DFT results

When tetragonal C4Si3Ti (space group P-4m2) is calculated with RPA@r2SCAN, the formation energy is -0.19 eV per atom.
When triclinic Al2Ba2Ga2S5Se3 (space group P1) is calculated with r²SCAN, the mean atomic volume is 27.2 A^3/atom.
We ran RPA@r2SCAN on monoclinic AlGa2N4Sc (space group P2/m) (remark: doubtful: it includes the strain energy of another functional's geometry) and found that its formation energy is -0.90 eV per atom.
We ran r2SCAN+D3(BJ)-ATM on trigonal KRhSe2 (space group P-3m1) and found that its formation energy is -0.89 eV per atom.